Formula & Case & Functional & Shortest center-to-ligand W-Cl distance [Å] & Maximum centre-to-ligand W–Cl distance [Å] & W-N internuclear distance [Å] & Smallest chlorine–tungsten–chlorine angle [deg] & Maximum Cl-W-Cl angle [deg] & Smallest Cl–W–N bond angle [deg] \\
\hline
gaseous WCl5(py)⁺ & singlet, cation of: pentachloro(pyridine)tungsten & ωB97X-D3(BJ) & 2.198 & 2.249 & 2.284 & 89 & 167 & 84 \\